DFT results

At the DFT (r2SCAN) level, Sb-doped Σ5 (210)[001] symmetric tilt grain boundary of bcc Mo (areal solute density 1/0.89 nm⁻²) (remark: only its sign was checked against measurements) shows a Rice-Wang change in the work of separation per solute atom (negative if embrittling) (solute at its most stable site on either fracture surface) of -2.87 eV and a change in the work of separation per area (solute at its most stable site on either fracture surface) of -0.52 J/m². At the RPBE level, hcp-Ru STGB (11-22)[1-100] with Pt solute (areal solute density 1/0.95 nm⁻²) (remark: only its sign in r2SCAN was checked against measurements) shows a Rice-Wang change in the work of separation per solute atom (negative if embrittling) (solute at its most stable site on either fracture surface) of -0.71 eV.